DFT results

HSE06@PBE gives a two-dimensional crystal of I2 La1 O2 Y1 in Imma, No. 74 (layer count 1) an ionization energy of 6.93 eV.
TPSS predicts that a thin film exposing the (101) face of In1 Rb1 Te2 (around 8 Å in thickness) has a calculated E_g (direct) of 1.646 eV.
PBEsol gives a neutral As self-interstitial (As_i) in As5 Ga3 In2 in P1, No. 1 (calculated in a cell of 30 atoms) a max. displacement of host atoms of 1.470 angstrom.
r²SCAN+D3(BJ) predicts that Ga3 In1 S1 Se3 in P3m1, No. 156 (remark: doubtful: it includes the strain energy of another functional's geometry) has a formation enthalpy of -0.67 eV/atom.
PET-MAD-S 1.6 (machine-learned potential) predicts that Ga1 In1 S3 in R3c, No. 161 has a mean atomic volume of 20.2 Å³ per atom.
SevenNet-0 (machine-learned potential) gives the (110) surface of HfZrCN in P4/mmm (6.9 Å film) a specific surface energy of 1.46 J/m².
r2SCAN gives Cu substituting for Ru (site 1 of 3) in Ru3Ir5 in Amm2 (16.7% Cu) a lattice parameter a of 4.342 angstrom, a unit-cell edge length b of 5.451 angstrom, a unit-cell parameter c of 9.424 angstrom, a ⟨d_NN⟩ (dopant site, 12-fold coordination) of 2.705 angstrom and a ΔV/V (per-atom volumes) of -0.629 %.
Experiment gives bulk InSb (zincblende, F-43m) a band gap of 0.17 eV (300 K). LDA gives the (110) surface of zinc-blende InSb in F-43m (4.6 Å film) a calculated E_g of 1.00 eV.